DFT results

With HSE06 hybrid DFT, we obtain for interstitial Hf in diamond cubic Si [Fd-3m] (charge +2, spin 1, about C3v symmetry, nucleus: Si with 4 Si at 2.33 to 2.36 Å, 4.85 Å from the atom with the most spin, mean of 3 alike) (remark: the ground state is unsure; the isotropic part lacks core polarization) an isotropic ²⁹Si hyperfine coupling a of -10.8 MHz and an axial ²⁹Si hyperfine coupling b (A∥ = a + 2b) of -0.57 MHz.
Calculations on interstitial Ni in 4H-SiC [P63mc] (4H polytype, charge +2, spin 1, about C3v symmetry, nucleus: Si with 4 C at 1.79 to 1.98 Å and 1 Ni at 2.15 Å, 2.15 Å from the atom with the most spin, mean of 3 alike) with PBEsol on HSE06 geometries (remark: the isotropic part lacks core polarization) yield an isotropic ²⁹Si hyperfine coupling a of 1.88 MHz and an axial ²⁹Si hyperfine coupling b (A∥ = a + 2b) of 0.98 MHz.
Calculations on Si-site Zn in alpha-quartz silicon(IV) oxide [P3$_{2}$21] (charge -1, spin 1/2, about C2 symmetry, nucleus: Si with 4 O at 1.60 to 1.61 Å, 4.1 Å from the atom with the most spin, mean of 2 alike) with DD-PBE0 on HSE06 geometries (remark: the isotropic part lacks core polarization) yield an isotropic ²⁹Si hyperfine coupling a of -0.53 MHz and an axial ²⁹Si hyperfine coupling b (A∥ = a + 2b) of -0.22 MHz.
Calculations on a C interstitial in zinc-blende GeSi (an ordered alloy, charge +1, spin 1/2, about C2v symmetry, nucleus: Si with 4 Ge at 2.39 to 2.40 Å, 9.17 Å from the atom with the most spin, mean of 4 alike) with DD-PBE0 on HSE06 geometries (remark: sensitive to the k-mesh; the isotropic part lacks core polarization) yield an isotropic ²⁹Si hyperfine coupling a of -3.97 MHz and an axial ²⁹Si hyperfine coupling b (A∥ = a + 2b) of -0.39 MHz.
With PBEsol on HSE06 geometries, we obtain for Si-site P neighboring Si-site B in β-trisilicon tetranitride (charge +1, spin 1/2, about C1 symmetry, nucleus: Si with 4 N at 1.72 to 1.77 Å, 3.25 Å from the atom with the most spin) (remark: the isotropic part lacks core polarization) an isotropic ²⁹Si hyperfine coupling a of 4.73 MHz and an axial ²⁹Si hyperfine coupling b (A∥ = a + 2b) of -0.34 MHz.
Calculations on a Si vacancy in hafnon (hafnium(IV) silicate) (charge +1, spin 3/2, about Cs symmetry, nucleus: Si with 5 O at 1.65 to 1.78 Å, part of the defect, 3.28 Å from the atom with the most spin) with HSE06 hybrid DFT (remark: this charge is never the stable one; a lower, rearranged state exists; the state is in doubt; the ground state is unsure; the isotropic part lacks core polarization) yield an isotropic ²⁹Si hyperfine coupling a of 8.79 MHz and an axial ²⁹Si hyperfine coupling b (A∥ = a + 2b) of -0.18 MHz.
Calculations on O on N's site next to a vacancy of N in Si2N2O [Cmc21] (charge -1, spin 1/2, about C1 symmetry, nucleus: Si with 1 O at 1.70 Å, 1 N at 1.88 Å and 2 Si at 2.25 to 2.36 Å, with the most spin) with HSE06 hybrid DFT (remark: the isotropic part lacks core polarization) yield an isotropic ²⁹Si hyperfine coupling a of -462 MHz and an axial ²⁹Si hyperfine coupling b (A∥ = a + 2b) of -24.7 MHz.